{"compound": "TaCo2", "space_group": "Fd-3m", "system": "under an applied pressure of 3 GPa", "method": "HISS", "calculated band gap [eV]": 0.00}
{"compound": "ZnSe", "space_group": "P63/mmc", "method": "MN15-L", "calculated band gap [eV]": 0.40, "observed": "ZnSe (sphalerite, F-43m): band gap 2.58 eV (at Γ)"}
{"compound": "epsilon-bismuth oxide", "system": "under uniaxial strain of +2% in the [100] direction, other dimensions fixed", "method": "GW (G0W0@r2SCAN)", "calculated band gap [eV]": 3.25, "observed": "unstrained Bi2O3 (δ): band gap 2.75 eV (indirect)"}
{"compound": "ScHfNO2", "space_group": "I2_12_12_1", "method": "sX-LDA", "mean electron mass [m_e]": 0.55}
{"compound": "HfTi4C5", "space_group": "R-3m", "system": "+3% uniaxial strain along [11-20]", "method": "r2SCAN meta-GGA", "volume [Å³/atom]": 10.8}
{"compound": "GeSeTe", "space_group": "P2_1/m", "method": "DFT-LDA", "density of states within about 0.2 eV of the Fermi level [states/eV per atom]": 0.125}
{"compound": "NbRh", "space_group": "P2/m", "method": "BLYP", "density of states within about 0.2 eV of the Fermi level [states/eV per atom]": 0.999}
{"compound": "skippenite (Bi2Se2Te)", "method": "GFN1-xTB (tight binding)", "bulk modulus [GPa]": 38}
{"compound": "CrVZrN3", "space_group": "P3m1", "system": "under biaxial strain of +0.75% in the (0001) plane", "method": "OFR2", "remark": "doubtful", "net moment [μB/atom]": 0.21}
{"compound": "Ir3Co", "space_group": "I4/mmm", "system": "-1% strain applied along the [001] axis", "method": "MACE-MPA-0 (machine-learned potential)", "volume [Å³/atom]": 13.6}
{"compound": "AgInSeTe", "space_group": "R3m", "method": "MACE-MPA-0 (machine-learned potential)", "lowest optical phonon at the zone centre (negative if imaginary) [cm⁻¹]": 30.15}
{"compound": "HfOS", "space_group": "P213", "system": "-3% uniaxial strain along [001]", "method": "DFT (PBEsol)", "energy relative to the unstrained cell [meV/atom]": 6.568, "uniaxial stress, positive in tension [GPa]": -4.557}